Computed values

crystal & symmetry & case & method & result \\
\hline
orthorhombic ZrMoP$_2$ & Imm2, orthorhombic & +1.5% [001] uniaxial strain, lateral dimensions fixed & DFT (PBEsol) & DOS near E$_F$ (about ±0.2 eV) 0.295 states/eV per atom; strain energy E$_s$ 2.659 meV atom⁻¹; uniaxial stress (tension positive) 3.767 GPa \\
A15 Mo3Os & Pm-3n & +1.2% biaxial strain in the (001) plane & DFT (PBE) & DOS near E$_F$ (about ±0.2 eV) 1.035 states/eV per atom \\